compound	symmetry	method	remark	E_f [eV per atom]
TiBr2Cl	Ama2	rVV10	-	-1.61
AuAg3	Pmm2, orthorhombic	r2SCAN meta-GGA	-	-0.04
Lu4SiSe3	I4/mmm	DFT (PBEsol)	-	-1.51
Al4N2PSb	Amm2, orthorhombic	PET-MAD-S 1.6 (machine-learned potential)	doubtful: it relaxed to a cell whose proportions differ from the given one's by over 8%	-0.58